| compound | space group | theory | result |
|---|---|---|---|
| SrLa2SnN | P4/mmm | r²SCAN+rVV10 | abs(C_Q) for La 150 MHz; highest NQR transition frequency for La 32.2 MHz; tin electric field gradient (V_zz) 1.91 ×10²¹ V/m²; EFG asymmetry parameter η at the Sn site 0.00; nitrogen electric field gradient (V_zz) 2.01 ×10²¹ V/m²; EFG asymmetry parameter η at the N site 0.00 |
| PbCdOCl2 | P21/c | r2SCAN meta-GGA | abs(C_Q) for O 0.620 MHz; highest NQR transition frequency for O 0.176 MHz |
| RbNaSe3 | Cmc21 | r²SCAN+rVV10 | abs(C_Q) for Na 0.682 MHz; highest NQR transition frequency for Na 0.353 MHz |
| Ti4ZnGeC2 | P-6m2 | r2SCAN meta-GGA | abs(C_Q) for Ge 105 MHz; highest NQR transition frequency for Ge 17.5 MHz; carbon electric field gradient (V_zz) 0.17 ×10²¹ V/m²; EFG asymmetry parameter η at the C site 0.00 |